DFT results

[DD-RSH-CAM] GaAl7N8 (space group Cm), Br on N's site, an ordered alloy, on the 4b site with 3 Al + 1 Ga neighbours at a mean 1.90 Å: full width at half maximum of the emission band at 300 K for hole capture at charge +1 = 0.74 eV
[harmonic transition-state theory on rev-vdW-DF2] reaction MoCp2Cl2* → Mo(cyclo[CCHCHCHCH])CpCl2* + H* on Mo(110) precovered with 11.4 H per nm², simulation cell of 1.75 nm² in the surface plane (remark: this method missed its lab check on clean surfaces' barriers; any barrier to entering the layer is left out; may be too fast, as any rise to the separated fragments isn't counted): log10 of the reactive sticking coefficient at 300 °C, neglecting site blocking by the layer = 0.0
[r²SCAN on r²SCAN+rVV10 geometries] fluorinated monoclinic HfO2(001), with 7.6 bridging F per nm², C atom (in C6H15O3Si; bonded to 3 H and C; one of 3 alike) of reacted Si(OEt)4 (split into C6H15O3Si (on Hf and O) and C2H5O (on Hf)), coverage 0.95 per nm² (remark: one of several forms of this termination; the surface is metastable, as it has a lower form; other products may be lower): Q_Bader of C (ground state) = -0.01 e, Bader charge on C in the core-hole state, including the charge of the hole = -1.12 e, increase in the adsorbate's Bader electron population with the core hole (an overestimate of the charge transfer) = 0.11, initial-state ΔBE(C 1s) range across like atoms (max − min) = 0.33 eV
[DFT (LDA)] Mg- and Mo-codoped o-HfO₂ (Pca2₁), Mg at 6.25% and Mo at 6.25% of the cation sublattice, zero external stress, one Hf₂₈Mg₂Mo₂O₆₄ SQS supercell, one domain, index 1 for the long axis and 3 for the polar axis, pointing along P relative to fluorite (remark: not checked against measurements): C44 = 88 GPa, C55 = 90 GPa, C66 = 127 GPa